Simulation summary

Formula, Space group, Case, Method, Largest shift of a host atom [Å]
Ag₃C₆CdKN₆, #149, "Cdᵢ⁰, 34 atoms/cell", HSE06, 0.130
N₄NbTa₇, #156, "Taᵢ⁰, 48 atoms/cell", r2SCAN, 0.364